With r²SCAN, we obtain for a (10-10) slab of hexagonal Ti2Sn in P6_3/mmc (4.1 Å film) a WF of 4.43 eV.